Computed values

We ran DFT-r2SCAN on the (010) surface of MnSnSb2O8 [Cmmm] (3.4 Å film) (remark: not the ground state) and found that its mean distance to the nearest neighbour is 1.976 Å, its distance between the film's outermost nuclei is 2.566 Å and its shortest distance between two atoms is 1.893 Å.
When ZrTaC2 [P4/nmm] is calculated with PET-MAD-S 1.6 (machine-learned potential), the formation energy is -0.89 eV/atom.
When an Ir_Sr center (6-fold site) in Sr3SiO5 [P4/ncc] (1 out of 12) is calculated with DFT-PBEsol, the net spin moment of the cell is 1 μB.
When a neutral Mg vacancy (site 1 of 3) in Mg9LaY2 [C2/m] (36-atom cell) is calculated with optB88-vdW, the density of states within about 0.4 eV of the Fermi level is 0.886 states/eV per atom.